Simulation summary

| Crystal | Symmetry | Method | Result |
|---|---|---|---|
| Cs2CdFeC6N6 | Fm-3m | r2SCAN+rVV10 | bulk modulus K 57 GPa |
| KFeCr2O8 | C2/m | r2SCAN+U | heat of formation -1.80 eV per atom |